DFT results

With MACE-MPA-0 (machine-learned potential), we obtain for NiPdGe2 (P21/m) (1 + 1 superlattice) a shear modulus (Hill average) of 42.30 GPa, a Young's modulus (Hill average) of 113.0 GPa and a highest zone-centre vibration of the computed cell of 232.1 cm⁻¹. Calculations on InAlP2 (P-4m2) with PBEsol yield a mean electron effective mass of 0.33 m_e. Calculations on monoclinic AlGaB<sub>4</sub>N<sub>6</sub> (Pm) (1/1 superlattice) with r2SCAN yield a density of 4.119 g/cm³, a mean distance to the nearest neighbour of 1.593 Å, a lattice constant a of 4.780 Å, a lattice constant b of 2.765 Å, a lattice constant c of 6.831 Å and a β of the conventional cell of 90.06 °. With HSE06, we obtain for a sheet of InSe (two layers, turned 180°, Se over Se) an ionization energy of 6.2 eV. Calculations on triclinic Ge<sub>2</sub>SnSiO<sub>8</sub> (P1) (2/2 superlattice) with PBEsol yield a mean electron effective mass of 0.53 m_e. Calculations on CdZnO2 (P-4m2) with SevenNet-l3i5 (machine-learned potential) yield a volume of 15 Å³/atom. With PBE, we obtain for tetragonal NaMgSb (P4/nmm) (remark: doubtful: it includes the strain energy of another functional's geometry) a formation energy of -0.5 eV/atom. Calculations on hexagonal Fe<sub>4</sub>Sb<sub>2</sub>TeSe (P-6m2) (2/2 superlattice) with PBEsol yield a net magnetic moment of 0.6 μB/atom.